First-principles data

Formula, System, Method, Remark, Result
oxidation of the Si–Ge linkage in the SiGe model compound Si(GeH3)(OH)2–GeH3 with AcOOH in H2O, multistep oxidation in 1 M etchant with 3 extra explicit solvent waters, ωB97M-V/C-PCM//B3LYP-D4, this method missed its lab check; ωB97M-V's barriers for Ge and SiGe are far above those from measured etch rates, Gibbs energy of activation at 25 °C taken as the largest increase from the reactants or any preceding minimum 85.2 kJ mol⁻¹; log10 of the Eyring rate constant per bond (s⁻¹) at 25 °C and 1 M etchant -2.1
hydrolytic Si–Si cleavage by solvent water at a SiF2-Si edge position of the H-passivated Si10 cage mimicking Si(100), "model with 3 extra explicit waters, reacting associatively in pure water", ωB97M-V/SMD//B3LYP-D4, this method missed its lab check, Gibbs energy of activation at 25 °C taken as the largest increase from the reactants or any preceding minimum 53.6 kJ mol⁻¹; log10 of the per-bond transition state theory rate in s⁻¹ at 25 °C in pure H2O 3.4
the aqueous cleavage of the Si-O bond of SiF3-OSiH3 (a cluster model of SiO2) by water (helped by F⁻), "3 further explicit waters, etchant at 1 mol/L, associative path", ωB97M-V/C-PCM//B3LYP-D4, this method missed its lab check, Gibbs energy of activation at 25 °C taken as the largest increase from the reactants or any preceding minimum 66.0 kJ mol⁻¹; log10 of the Eyring rate constant per bond (s⁻¹) at 25 °C and 1 M etchant 1.2
the aqueous oxidation of the Si-H bond of Si(SiH3)(CH3)(OH)-H (a cluster model of silicon with carbon) by peracetic acid, "3 further explicit waters, etchant at 1 mol/L, multistep oxidation", LC-ωPBE-D3(BJ)/SMD//B3LYP-D4, this method missed its lab check; a lower path may exist, Gibbs energy of activation at 25 °C taken as the largest increase from the reactants or any preceding minimum 138.9 kJ mol⁻¹; log10 of the Eyring rate constant per bond (s⁻¹) at 25 °C and 1 M etchant -11.5